Computed values

evGW0@r2SCAN predicts that CsInTe2 (I-4m2) has a calculated smallest direct gap of 2.009 eV.

LDA gives orthorhombic Cd$_{4}$ZnSSe$_{4}$ (#44) a calculated smallest direct gap of 0.704 eV.